Computed values

## loss of one H atom from adsorbed H₂O to the Ru(10-15) surface, leaving OH* and H*, at a C₂H₅ precoverage of 5.9 per nm², A = 1.35 nm²
RPBE//rev-vdW-DF2 results
remark: the layer has a lower arrangement that the search missed; the search may have missed a lower arrangement of the layer; any barrier to entering the layer is left out
transition-state level on the energy profile, with the gas-phase reactant as zero: 1.22 eV